{"formula": "interstitial C near the interface of SiO2 on the polar faces of 4H-SiC", "case": "2.2 Å into the amorphous SiO2 from interface 2, the C face, (000-1), of 4H-SiC against SiO2, bonded to 2 O + 1 Si at charge +2, bonded to 1 O + 2 Si at charge -2", "xc": "DFT (r2SCAN)", "remark": "one site in one model; one charge is only metastable; the same calculation in HSE06 missed its lab check", "position of the -1/-2 charge transition level relative to the valence-band maximum of 4H-SiC [eV]": 3.58}